First-principles data

- cubic Pt₃Al: HISS+SOC (remark: without LO-TO splitting) top zone-centre optical mode 226 cm^-1
- ZrNbMo₄ [#164], in the WNbMo₄ lattice: HSEsol calculated band gap E_g 0.00 eV
- Na₂YAgI₅Br [#1]: HSE06 lattice constant a 7.800 Å, b 7.821 Å, c 8.512 Å, ρ_calc 4.075 g/cm^3, mean nearest-neighbour (NN) spacing 2.850 Å
- Ba₄Te₃Se [#221], in the Ba₄PoTe₃ lattice: HSE06 calculated band gap E_g 2.51 eV